## clean NiSi(010) surface (indexed in Pnma with b as the shortest axis), Cr atom (bonded to 6 C) of intact adsorbed Cr(CO)6, adsorbed at an areal density of 0.89/nm²
r2SCAN ΔSCF on r2SCAN+rVV10 geometries results
remark: its lab check passed, but had no case like this; the thin slab distorts; the surface is metastable, as it has a lower form; its calibration, in a metal, may not carry over; at best metastable, as a reacted form is lower; less sure for a transition metal in a compound
BE(Cr 2p3/2) relative to the Fermi edge with single-line experimental calibration: 574.43 eV